First-principles data

1. monoclinic Ti5NbO12 in C2/m: r²SCAN mean linear thermal expansion at 300 K in the full quasi-harmonic approximation by r2SCAN 10.8 10⁻⁶/K, share of the positive part of the expansion at 300 K that modes with a negative Grüneisen parameter cancel, by r2SCAN 1 %, lowest thermal expansion in any direction at 300 K by r2SCAN 7.8 10⁻⁶/K, highest thermal expansion in any direction at 300 K by r2SCAN 11.1 10⁻⁶/K
2. tetragonal ZrTaN in P4/nmm: r²SCAN mean linear thermal expansion at 300 K in the full quasi-harmonic approximation by r2SCAN 5.5 10⁻⁶/K, share of the positive part of the expansion at 300 K that modes with a negative Grüneisen parameter cancel, by r2SCAN 0.00 %
3. tetragonal TiNbC2 in I4_1/amd: r²SCAN mean linear thermal expansion at 300 K in the full quasi-harmonic approximation by r2SCAN 6.1 10⁻⁶/K, share of the positive part of the expansion at 300 K that modes with a negative Grüneisen parameter cancel, by r2SCAN 0.00 %
4. rhombohedral barium orthovanadate in R-3m: r2SCAN+rVV10 mean linear thermal expansion at 300 K in the full quasi-harmonic approximation by r2SCAN 15.2 10⁻⁶/K, share of the positive part of the expansion at 300 K that modes with a negative Grüneisen parameter cancel, by r2SCAN 0.00 %
5. orthorhombic BaMg2O3 in Immm: r²SCAN mean linear thermal expansion at 300 K in the full quasi-harmonic approximation by r2SCAN 12.1 10⁻⁶/K, share of the positive part of the expansion at 300 K that modes with a negative Grüneisen parameter cancel, by r2SCAN 0.00 %
6. olivine cadmium orthogermanate: r²SCAN mean linear thermal expansion at 300 K in the full quasi-harmonic approximation by r2SCAN 8.2 10⁻⁶/K, share of the positive part of the expansion at 300 K that modes with a negative Grüneisen parameter cancel, by r2SCAN 7 %
7. orthorhombic TiV2C2 in Immm: r²SCAN mean linear thermal expansion at 300 K in the full quasi-harmonic approximation by r2SCAN 5.0 10⁻⁶/K, share of the positive part of the expansion at 300 K that modes with a negative Grüneisen parameter cancel, by r2SCAN 0.00 %
8. YNiSi3 in Cmmm: r²SCAN mean linear thermal expansion at 300 K in the full quasi-harmonic approximation by r2SCAN 9.7 10⁻⁶/K, share of the positive part of the expansion at 300 K that modes with a negative Grüneisen parameter cancel, by r2SCAN 0.00 %